{"compound": "pristine (110) face of NiAl", "system": "ordered monolayer of the phosphonic acid C6H7O3P (R-PO(OH)2 → RPO3H* + ½ H2, R = phenyl), areal density 3.46 nm⁻², 2-molecule supercell", "method": "optB88-vdW on rev-vdW-DF2 geometries", "remark": "this kind of calculation missed its lab check; such changes were mostly too negative; noisy by about 0.05 eV", "change in work function on coating [eV]": -1.89}
{"compound": "amorphous mixed oxide of indium, gallium and zinc in the atomic proportions 2:1:3", "system": "Zn atom (bonded to 4 O; 2.92 Å from the defect) at an O vacancy with two H 3.6 and 3.9 Å away (charge +2; as one H on metal and a hydroxyl; the missing O was bonded to 1 In and 3 Zn; the metals nearest to the vacant site are Zn at 1.7 Å, Zn at 2.2 Å, Zn at 2.2 Å, In at 2.5 Å and Zn at 3.0 Å)", "method": "r2SCAN", "remark": "such values missed their lab check; a learned potential made the glass", "quadrupole coupling C_Q of ⁶⁷Zn [MHz]": -17.7, "field-gradient asymmetry η": 0.38}
{"compound": "bare Ir(111)", "system": "reaction CoCp2 → Co(C5H5)* + C5H5* (dissociative adsorption), 1.02 nm² cell", "method": "RPBE//r²SCAN+rVV10", "remark": "r2SCAN+rVV10 missed its lab check on barriers; a higher saddle may lie on the way; the saddle covers only a later part of the step; the saddle may be that of another motion", "activation barrier (from the adsorbed state) [eV]": 1.46, "transition-state energy (relative to the separated reactants) [eV]": 1.04}
{"compound": "single Ag adatom at a type-A step edge (square microfacet) of Au(111)", "method": "transition-state theory on r²SCAN+rVV10", "remark": "this method missed its lab check on barriers", "rate per path of hopping on the terrace (25 °C) [s⁻¹]": 2e+10, "rate per path of hopping on the terrace (100 °C) [s⁻¹]": 4.6e+10}
{"compound": "α-Al2O3", "system": "Cu_{i}-C_{O} associate, charge -1, atom: Cu with 1 C at 1.89 Å, 5 O at 2.02 to 2.32 Å and 2 Al at 2.16 to 2.21 Å, part of the defect", "method": "HSE06 ΔSCF on r²SCAN geometries", "remark": "such values missed their lab check, which had only other elements", "core-level Cu 2p binding-energy shift (relative to Cu on Al's site at charge -2) [eV]": 1.58}
{"compound": "α-cristobalite SiO2(101) with 4.9 single silanols per nm²", "system": "band of the rock of CH2 bonded to C and N (mixed with the rock of CH2 bonded to two C; the highest in wavenumber of 4 such; one mode per cell) at the reacting site after the step O-H* + SiMe3(NC4H8) → O-SiMe2(NC4H8)* + CH4, 1.6 nm² cell", "method": "PBEsol", "remark": "not checked against measurements; the product may have lower forms", "infrared intensity (per cell, field normal to the surface) [km/mol]": 0.0}
{"compound": "the reactant complex of the gas-phase ligand exchange MoHCp(CO)3 + Zn(C2H5)2 → Mo(C2H5)Cp(CO)3 + ZnH(C2H5)", "system": "singlet", "method": "ωB97M-V//ωB97X-D3(BJ)", "remark": "not checked against measurements", "enthalpy at 298 K relative to the separated reactants [kJ/mol]": -24.5}
{"compound": "amorphous InGaZnO4 with a low mass density of 5.53 g cm⁻³", "system": "Zn atom (bonded to 4 O; 3.23 Å from the defect) at an O vacancy with one H 2.7 Å away (charge -1; as H on metal; the missing O was bonded to 2 In and 1 Zn; the metals nearest to the vacant site are Zn at 1.7 Å, In at 1.7 Å, In at 2.3 Å, Zn at 3.2 Å and In at 3.3 Å)", "method": "LAK on r²SCAN geometries", "remark": "such values missed their lab check; a learned potential made the glass; metals trap two of the electrons, and in HSE06 such forms are almost never as stable as charge +1", "quadrupole coupling C_Q of ⁶⁷Zn [MHz]": -14.8}
{"compound": "a free-standing (010) film of 6 cation layers cut from antipolar orthorhombic (Pbca) ZrO2", "system": "indexed on a 10.1 × 5.3 × 5.1 Å cell, with 2 HF taken up on each face per 51 Å² cell", "method": "r²SCAN+rVV10", "remark": "not checked against measurements", "mean bond length of F bound to 2 cations (at the surface) [Å]": 2.15, "mean Bader charge of F bound to 2 cations (at the surface) [e]": -0.77, "mean bond length of O bound to 2 cations (at the surface) [Å]": 1.99, "mean Bader charge of O bound to 2 cations (at the surface) [e]": -1.26, "mean bond length of O bound to 3 cations (at the surface) [Å]": 2.12, "mean Bader charge of O bound to 3 cations (at the surface) [e]": -1.33}
{"compound": "a-In-Zn-O (cation ratio In:Zn = 1:3)", "system": "H atom (neighbours Zn at 1.66 Å (which has 3 O), Zn at 1.67 Å (3 O); nearest O at 2.72 and 2.85 Å) at an O vacancy holding one H (charge 0; as H on metal; the missing O was bonded to 4 Zn; nearest metals Zn at 1.9 Å, Zn at 2.1 Å, Zn at 2.1 Å, Zn at 2.7 Å and Zn at 3.3 Å)", "method": "LAK on r²SCAN geometries", "remark": "not checked against measurements; a learned potential made the glass; the structure isn't a minimum in HSE06; it may ionize in a larger cell; this form is never the stable one in HSE06", "isotropic ¹H hyperfine coupling [MHz]": 7.1, "principal ¹H hyperfine value (smallest in size) [MHz]": 6.3, "principal ¹H hyperfine value (middle in size) [MHz]": 6.6, "principal ¹H hyperfine value (largest in size) [MHz]": 8.3}
{"compound": "ZrO2:V,N (P21/c monoclinic) with 12.5% cation-site V and 6.25% anion-site N", "system": "0 GPa, Zr28V4O60N4 quasirandom supercell, single configuration", "method": "r2SCAN", "remark": "not checked against measurements; the polar phase is strongly distorted; a more distorted form of the stress-free polar phase is lower", "energy relative to the polar Pca21 phase [meV per formula unit]": -32.1}
{"compound": "bare InP(110) following iodine adsorption, 10.9 × 10¹⁴ cm⁻² I added", "system": "surface area of 1.47 nm² per cell", "method": "r²SCAN+rVV10", "remark": "a rebuilt layer, which a real surface needn't reach; from a provisional projection", "mean ICOHP of the intact back bonds to P before the modification (lifted surface In bonded to 4 I of the added atoms) [eV]": -5.07, "mean ICOHP of the intact back bonds to P after the modification (lifted surface In bonded to 4 I of the added atoms) [eV]": -3.50}
{"compound": "amorphous mixed oxide of indium, gallium and zinc in the atomic proportions 1:1:4", "system": "Ga atom (with a share of the trapped electrons; neighbours O at 1.86, 1.88 and 1.96 Å; nearest metal Zn at 2.46 Å; 1.83 Å from the defect) at an O vacancy holding one H (charge -1; as H on metal; the missing O was bonded to 1 Ga and 2 Zn; nearest metals Zn at 1.4 Å, Ga at 1.8 Å, Zn at 2.0 Å, Zn at 3.4 Å and In at 3.6 Å)", "method": "r2SCAN", "remark": "a learned potential made the glass; it may ionize in a larger cell; metals trap two of the electrons, and in HSE06 such forms are almost never as stable as charge +1", "gain of s electrons in the atom's sphere (relative to the same atom without the defect)": 0.14}
{"compound": "bare NiSi(010), in the setting Pnma, whose b is the shortest axis", "system": "N atom (in C2H6N; bonded to 2 C, and to Si of the surface) of reacted Sn(NMe2)4 (split into C6H18N3Sn (on Ni and Si) and C2H6N (on Si)), coverage 0.44 per nm²", "method": "r²SCAN+rVV10", "remark": "the thin slab distorts; the surface is metastable, as it has a lower form; other products may be lower", "shortest bond length N-C [Å]": 1.45, "longest bond length N-C [Å]": 1.47, "bond length N-Si (to the surface) [Å]": 1.78, "height above the adsorbate-free surface's top heavy atom [Å]": 2.0}
{"compound": "amorphous mixed oxide of indium, gallium and zinc in the atomic proportions 1:1:2", "system": "Zn atom (bonded to 4 O; 3.46 Å from the defect) at an O vacancy holding one H (charge +1; as H on metal; the missing O was bonded to 2 Ga and 1 Zn; nearest metals Ga at 1.7 Å, Zn at 2.1 Å, Ga at 2.4 Å, Zn at 3.5 Å and Zn at 3.6 Å)", "method": "r2SCAN", "remark": "not checked against measurements; a learned potential made the glass; without the cell's charged background, about 0.2 eV higher per unit of positive charge; with the core hole its sign may differ", "initial-state Zn 1s binding-energy shift (relative to its element's mean in the defect-free film) [eV]": 0.05, "initial-state Zn 1s binding-energy shift (relative to the same atom without the defect) [eV]": 0.04}
{"compound": "As1 Ga1", "system": "v_{As}-B_{Ga} associate, charge +1, Cs symmetry, local vibrational mode: the 2nd highest of 3", "method": "r2SCAN", "harmonic wavenumber [cm-1]": 609, "harmonic wavenumber (64-site cell, one k-point) [cm-1]": 604, "harmonic wavenumber (¹⁰B in place of ¹¹B at the defect's B) [cm-1]": 637}